First-principles data

Ca2MgZn2 (Immm) was studied in DFT (r2SCAN), where its bulk modulus B_0 equals 37 GPa.
Within DFT (r2SCAN), the (10-14) surface of TiTaC2 (R-3m) (remark: on (10−14), O next to Ta, H to C) is found to have an E_ads(dissociated H2O, adjacent fragments, r2SCAN) of -0.73 eV.
Within the study of a defect (r2SCAN+rVV10, against HSE06's band edges), interstitial H in In2AlSb3 (I-4m2) is found to have a mid-gap defect formation energy in the most favourable chemical-potential limit of 1.73 eV.
Within r2SCAN+rVV10, Cd2GaBi5 (Cm) is found to have a theoretical band gap of 0.00 eV.
Within a fit to the RPA's screening (on r2SCAN's bands), Mg2CdZnS4 (Pmn21) is found to have a screening parameter μ of 1.22 Å⁻¹.
La4TeS3 (R-3m) was studied in DFT (r2SCAN), where its magnetization M equals 0.00 μ_B/atom.
Ta4Sn (C2/m) was studied in DFT (r2SCAN), where its elongation of the equilibrium crystal shape equals 1.09, its particle flatness (Wulff model) equals 1.087, its area fraction of the dominant facet family in the Wulff shape equals 24 %, its Wulff-shape surface energy Σγ_hkl A_hkl/ΣA_hkl equals 1.97 J/m2, its E_form (5 nm NP) equals 0.330 eV/atom and its equilibrium morphology sphericity equals 0.94.
Within DFT (r2SCAN), Mn2Al (I4/mmm) is found to have a bulk modulus B_0 of 87 GPa.
Within DFT (r2SCAN), a single zinc impurity atom in Zr3NbC4 (R-3m) is found to have an enthalpy of solution of Zn of 2.74 eV, an E_sol(Zn) at the solubility limit of 2.75 eV and a Zn-induced volume change per dopant atom of 11.3 Å³.
ZrSb2 (Pnnm) was studied in DFT (r2SCAN), where its calculated density equals 7.48 g/cm^3, its energy relative to competing phases equals -18 meV atom⁻¹, its atomisation energy per atom equals 4.23 eV/atom and its total DOS at the Fermi energy equals 0.17 per eV per atom.
Within DFT (r2SCAN), Mn2FeGa3 (Cmce) is found to have a minimum site-exchange energy of two unlike atoms of 0.01 eV.
Within r2SCAN+U, LiTi2O4 (P-1) (remark: the magnetic order is undecided) is found to have a magnetization M of 0.00 μ_B/atom.